Compound	System	Theory	Remark	Result
gaseous GaMe2(nPr)	name: dimethyl(propyl)gallium	ωB97X-D3(BJ)	-	Hirshfeld atomic charge of Ga 0.50 e; Hirshfeld charge per methyl ligand -0.17 e; Hirshfeld charge on the propyl ligand -0.15 e
an isolated pair of neutral Os atoms	lowest electronic state found, the interaction energy over the bare nuclei's repulsion	scalar-relativistic r2SCAN	not checked against measurements; lacks spin-orbit coupling, which matters here	V(r)/[Z₁Z₂e²/(4πε₀r)] at a separation of 1.1 Å 0.00231; V(r)/[Z₁Z₂e²/(4πε₀r)] at a separation of 1.2 Å 0.00150; V(r)/[Z₁Z₂e²/(4πε₀r)] at a separation of 1.3 Å 0.000949; V(r)/[Z₁Z₂e²/(4πε₀r)] at a separation of 1.4 Å 0.000572; V(r)/[Z₁Z₂e²/(4πε₀r)] at a separation of 1.5 Å 0.000318; V(r)/[Z₁Z₂e²/(4πε₀r)] at a separation of 1.6 Å 0.000149
dissociative attachment process e + Re(O)H → H + ReO⁻ in the gas phase	-	B2GP-PLYP-D3(BJ)//ωB97X-D3(BJ)	not checked against measurements; a ground state's spin is unsure	minimum energy thermochemically required for the reaction at 0 K 1.78 eV
ligand-loss step Al(N(CH3)2)3Cl(ad) → Al(N(CH3)2)2Cl(ad) + N(CH3)2(ad) on the Al-terminated Al3Ti(110) slab	-	optB88-vdW//rev-vdW-DF2	the same calculation in rev-vdW-DF2 missed its lab check	activation energy from the adsorbed reactant 0.51 eV
gas-phase dissociation GaF3(SMe2) → GaF2(SMe2) + F	-	ωB97M-V//ωB97X-D3(BJ)	not checked against measurements	energy required to break the bond at T = 0 K 5.48 eV
Pca2_1 HfO2:(Al,Y) with 6.25% Al and 6.25% Y on the cation sublattice and 3.12% charge-compensating V_O on the O sublattice	stress-free, one quasi-random Hf28Al2Y2O62 cell, uniform polarization reversal with oxygen crossing the cation planes, through Pbcm	HSE06 on r2SCAN+rVV10 geometries	the polar phase is strongly distorted	calculated energy gap (at the transition state) 5.00 eV
bond-breaking step that turns adsorbed CH3F into adsorbed CH3 plus fluorine adatom on Al/Co-terminated CoAl(110)	-	rev-vdW-DF2	-	d(C–F) at the transition state for the bond being cleaved 2.09 Å; imaginary frequency of the transition state (magnitude, rigid slab) 300 1/cm; net adsorbate charge at the transition state from Bader analysis -0.55 e; ZPE correction to the forward barrier -0.13 eV
fcc Cu(111) / 7 atomic planes of N-terminated rock-salt TiN(111) / hcp Ru(0001) junction	listed from the bottom up, matched at 13:9:12 surface cells, strained by up to 2.5%, each crystal's close-packed rows turned from the last one's by 14° then 30°	r2SCAN	an idealized interface	Bader charge per area on the lower Cu (positive = electron loss) 4.3 e/nm²; Bader charge transfer per unit area, TiN (positive when the TiN donates electrons) -9.4 e/nm²; net Bader charge per unit area of the upper Ru 5.1 e/nm²